{"formula": "Si vacancy with added 3 H near the interface of SiO2 on 4H-SiC(11-20)", "case": "2.3 Å into the 4H-SiC from interface 1", "xc": "r²SCAN", "remark": "one site in one model; shallow levels aren't counted", "stable charge with the Fermi level at the VBM of 4H-SiC [e]": 0.00, "stable charge with the Fermi level at the CBM of 4H-SiC [e]": -1}